Simulation summary

gas-phase protolysis Ru(MeCp)2 + HCOOH → Ru(HCOO)(MeCp) + MeCpH, MeCpH: 1-methylcyclopentadiene
functional: PW6B95-D3(BJ)//ωB97X-D3(BJ)
remark: the same calculation in ωB97M-V missed its lab check on activation energies; the saddle lies below the separated products
Δ‡H at 298 K (singlet PES, referenced to separated reactants): 170.8 kJ mol⁻¹

the gas-phase ligand exchange IrH3F3 + AlH3 → IrH4F2 + AlH2F
functional: ωB97M-V//ωB97X-D3(BJ)
remark: not checked against measurements; the saddle lies below the separated products; a species has a lower, rearranged form; strong spin-orbit coupling is left out; a species is a high-lying quartet, not what would really form
ΔH‡(298 K) from separated reactants on the quartet surface: -264.0 kJ mol⁻¹